Simulation summary

compound	system	theory	remark	result
hydrolytic B-O cleavage of B(OH)F-OSi(OH)3 (a cluster representing borosilicate glass) by aqueous acid (H3O⁺)	3 further explicit waters, etchant at 1 mol/L, associative path	PBE0-D3(BJ)/SMD//B3LYP-D4	this method missed its lab check; probably too high, as the hydronium must stay beside the bond	ΔG(separated reactants → product complex) at 25 °C 29.7 kJ/mol
CHCHC on CN/Rh(111) at a precoverage of 2.0 CN/nm²	1.01 nm² cell	RPBE//rev-vdW-DF2	the same calculation in rev-vdW-DF2 missed its lab check on clean surfaces	formation energy relative to CH4(g) and H2(g) 4.23 eV; weakening of adsorption relative to the clean surface (positive if weaker) 0.00 eV
Ge(111), with one H on each top Ge atom	etch step (*Ge)3Ge(OH) + HF(g) → (*Ge)2GeF(OH) + *GeH (HF breaking the Ge-Ge back bond), 1.25 nm² cell	r2SCAN+rVV10	this method missed its lab check on barriers	ΔE‡ relative to the adsorbed reactants 2.12 eV; E_a,rev 1.28 eV
an adatom of Au on the S face on free-standing monolayer MoSSe (Janus 2H)	-	hybrid DFT (HSE06)	-	most stable charge state for E_F at midgap 0.00 e; upper limit of the stable charge-state range 1 e; lower end of the range of stable charges 0.00 e
the aqueous reaction HOOCCOOH + Hf(OH)3(OHf(OH)3) → Hf(OH)3(OC(O)(C(O)(OH))) + Hf(OH)4	undissociated molecules at 1 mol/L in pure water, no explicit solvent	DLPNO-CCSD(T)/CBS//B3LYP-D4 plus ωB97M-V/SMD solvation	checked against only a few measurements	G(products) − G(reactants) at 25 °C 4.8 kJ/mol
HCOOH* + I* → HCOO* + HI* on Mo(110)	-	harmonic transition-state theory on r2SCAN+rVV10//rev-vdW-DF2	the same calculation in rev-vdW-DF2 missed its lab check on barriers	log10 of the forward reaction rate per site in s⁻¹ at unit coverages and 200 °C -0.7; log10 of the forward reaction rate per site in s⁻¹ at unit coverages and 300 °C 1.7; log10 of the forward reaction rate per site in s⁻¹ at unit coverages and 400 °C 3.3; base-10 logarithm of the per-site reverse rate constant in s⁻¹ at 300 °C and unit coverages 12.6
dissociation of adsorbed H2O into adsorbed OH and H on Ru(0001) with 1.3 preadsorbed ethylbenzene molecules per nm²	1.59 nm² cell, PhEt: ethylbenzene	RPBE//rev-vdW-DF2	the clean surface's cell may differ in width	transition-state energy relative to that on the clean surface, both referenced to the gas phase -0.09 eV
Cl-covered Si(001)-2×1	neutral S atom on Si's site, 2.36 nm² cell	r2SCAN+rVV10	this method missed its lab check; the dopant has lost some of that site's bonds	E_seg(9→2), negative = favourable -0.31 eV
one Mn atom on free-standing monolayer 1H-MoTe2 with O in place of one Te of the upper face	-	rev-vdW-DF2 on r2SCAN+rVV10 geometries	the same calculation in r2SCAN+rVV10 missed its lab check	E_b at the lowest-energy site, relative to the free atom (positive = bound) 2.08 eV; energy at the top of the pass-through barrier, relative to the atom far from the sheet -0.46 eV; energy change from an adatom on the pristine sheet to the most stable site -1.50 eV; energy difference between the penetration transition state and an adatom on the pristine sheet, positive if the transition state is higher 0.11 eV
InGaZnO4 in a low-density amorphous state at 5.24 g/cm³	O atom (bonded to 1 In, 1 Ga and 1 Zn; 3.40 Å from the defect) at an O vacancy (charge 0; the missing O was bonded to 2 Ga and 1 Zn; nearest metals Ga at 1.5 Å, Ga at 1.6 Å, Zn at 1.9 Å, Zn at 3.1 Å and Ga at 3.7 Å)	DFT (r2SCAN)	not checked against measurements; a learned potential made the glass; with the core hole its sign may differ	O 1s XPS binding energy shift (initial-state approximation) referenced to the mean of all O sites in the defect-free film -0.08 eV; O 1s binding energy shift without final-state effects, relative to the same atom in the absence of the defect -0.03 eV
the gas-phase reaction Sn(NEtMe)2 → Sn(NEtMe) + NEtMe	-	a collision-limit estimate on CCSD(T)//PBE0-D3(BJ)	not checked against measurements	log₁₀ of the upper-bound high-pressure-limit rate coefficient in s⁻¹ at 200 °C -7.4; log₁₀ of the upper-bound high-pressure-limit rate coefficient in s⁻¹ at 300 °C -2.5; log₁₀ of the upper-bound high-pressure-limit rate coefficient in s⁻¹ at 400 °C 0.9
reaction RuCp2* + H* → Ru(Cp)* + CpH* on Ru/Si-terminated CsCl-type RuSi(110)	-	rev-vdW-DF2	this method puts whole depositions too far uphill	reaction energy for separately adsorbed reactants and products -1.20 eV
amorphous 3:1:1 indium-gallium-zinc oxide	O atom (bonded to 3 In; 3.61 Å from the defect) at interstitial H (charge +1; as a hydroxyl; nearest metals In at 2.5 Å, Ga at 2.6 Å, In at 2.7 Å, In at 2.7 Å and In at 2.8 Å)	DFT (r2SCAN)	not checked against measurements; a learned potential made the glass; without the cell's charged background, about 0.2 eV higher per unit of positive charge; with the core hole its sign may differ	O 1s XPS binding energy shift (initial-state approximation) referenced to the mean of all O sites in the defect-free film -0.11 eV; O 1s binding energy shift without final-state effects, relative to the same atom in the absence of the defect 0.28 eV
bare W(110)	reaction Mo(C6H6)2 → C12H11Mo* + H* (by C-H scission) at a full inhibitor layer of butanethiol (bound by BuSH → C4H9* + S* + ½ H2; 2.7 per nm²), less one molecule per cell,, 1.48 nm² cell	rev-vdW-DF2//r2SCAN+rVV10	not checked against measurements; a higher saddle may lie on the way; a spectator ligand has slipped on or left its metal; a structure isn't fully relaxed; an unconfirmed saddle; the inhibitors move aside, over an unknown barrier	transition-state energy relative to the separated reactants -1.85 eV; inhibitor-induced shift in transition-state energy (inhibited minus uninhibited surface, each at its best site) 1.34 eV
gas-phase reaction Zr(OSiMe3)4 → Zr(OSiMe3)3 + OSiMe3	-	PBE0-D3(BJ)	not checked against measurements	bond dissociation energy at 298 K (as an enthalpy) 551.3 kJ/mol; entropy of reaction at 298 K and 1 bar 215 J/(mol K)
unsupported (001) thin film of brookite-phase TiO2 with 6 cation layers	indexed on a 9.2 × 5.4 × 5.1 Å cell, with 2 HF taken up on each face per 50 Å² cell	one-shot HSE06 on r2SCAN+rVV10 orbitals and geometries	not checked against measurements; sensitive to the arrangement of H; one-shot gaps come out too wide in this compound; the k-mesh can miss a band edge	electron affinity referenced to the mean vacuum level of the two surfaces 4.41 eV; calculated E_g (counting any surface states) 4.26 eV
Y-on-Hf substitutional defect at a head-to-tail 90° domain wall parallel to (011) in polar o-phase (Pca21) HfO2	a twin that exchanges b and c, by the operation (a,c,b), charge -1, defect at (0.5, 0.5, 0) of the non-polar parent's cell, one defect per 74 Å² of wall, wall moving with oxygen staying in its cation tetrahedron	r2SCAN+rVV10	not checked against measurements; the periodic cell distorts the wall's potential step; the wall slides freely from some places; uncorrected for its images' field, which can attract the wall	overall activation energy for the domain wall to cross the defect, easier direction 0.175 eV; highest overall energy barrier for domain-wall motion past the defect in the harder direction 0.197 eV
P42/mnm SnO2 containing 8.6×10²⁰ Ti atoms/cm³ in place of 3.12% of the Sn atoms	periodic array of neutral dopants, at the undoped r2SCAN lattice, no spin-orbit coupling	TASK on r2SCAN geometries	not checked against measurements	mean energy of the second-lowest Ti d level in the conduction band (above the valence band edge) 3.84 eV; bottom of the second-lowest Ti d level in the conduction band (above the valence band edge) 3.80 eV; top of the second-lowest Ti d level in the conduction band (above the valence band edge) 3.87 eV; filling of the second-lowest Ti d level in the conduction band 0.0 %; share on Ti of the second-lowest Ti d level in the conduction band 87 %
wurtzite GaN with Lu on 8.33% of the cation sites	(0001) film at +2% biaxial strain, one quasi-random Ga44Lu4N48 cell, single domain	DFT-LDA	the same calculation in r2SCAN+rVV10 missed its lab check	piezoelectric charge constant d33,f of a clamped film, perpendicular to the film plane 4.63 pm/V
amorphous 5:1:3 indium-gallium-zinc oxide	O atom (bonded to 3 In and 1 Zn; 1.74 Å from the defect) at an O vacancy (charge 0; the missing O was bonded to 4 In; nearest metals In at 1.7 Å, In at 1.9 Å, In at 2.1 Å, In at 2.6 Å and Zn at 3.2 Å)	DFT (r2SCAN)	such values missed their lab check; a learned potential made the glass; it may ionize in a larger cell; the sign means little, as η is near 1	¹⁷O quadrupole coupling C_Q (eQV_zz/h) 2.64 MHz; η (EFG) 0.99
thermal ALD of RuAl on Al-terminated RuAl(100) from Ru(tmm)(CO)3, then Al(C2H5)3	doses: 10 Pa for 2 s then 100 Pa for 10 s, with 5 s purges, tmm: trimethylenemethane	a mean-field microkinetic model on optB88-vdW//rev-vdW-DF2 (worse than guessing on published processes)	this model missed its lab check; growth from the precursor alone may be false; the model has no sink for the precursor's carbon, so any that stays limits growth; the cycles deposit an excess of the co-reactant's metal, with solid Al2O3 favoured; the co-reactant alone keeps depositing its own metal	net Al loading per cycle at T = 300 °C 44 atoms/nm²; net Ru loading per cycle at T = 300 °C 0.029 atoms/nm²
amorphous HfO2 with 6.7 OH per 100 Å² of surface	reaction O-H* + HfCp(NMe2)3 → O-Hf(C5H5)(NMe2)2* + HNMe2 (HfCp(NMe2)3 = (cyclopentadienyl)tris(dimethylamido)hafnium) at a full inhibitor layer of butylamine (bound by BuNH2 + OH* → C4H10N* + H2O; 4.2 per nm²), 1.19 nm² cell	r2SCAN+rVV10	not checked against measurements; a surface atom is drawn up, over an unknown barrier; one patch of a glass that a learned potential made; the separated products may be too high	reaction energy from the separated reactants to the separated products 1.76 eV
gas-phase dissociative electron attachment e⁻ + Mo(cod)(CO) → Mo(cod)⁻ + CO	cod: 1,5-cyclooctadiene	B2GP-PLYP-D3(BJ)//ωB97X-D3(BJ)	not checked against measurements; a ground state's spin is unsure	0 K thermochemical limit for the reaction 1.34 eV
amorphous SiO2 with 4.1 OH per 100 Å² of surface	reaction PhCOOH → C7H5O2* + H* (by O-H scission, opening one of the surface's Si-O bonds; PhCOOH = benzoic acid), 1.45 nm² cell	optB88-vdW//r2SCAN+rVV10	not checked against measurements; one patch of a glass that a learned potential made; the slab has a lower form	reaction energy before product desorption, relative to the separated reactants -0.74 eV